Calculated properties

optB88-vdW run on monoclinic SrCa2TeSe2 in No. 8 (remark: doubtful: it includes the strain energy of another functional's geometry) finished: energy of mixing from SrCa2Te3 and SrCa2Se3 in the P-3m1 structure = 24.27 meV/atom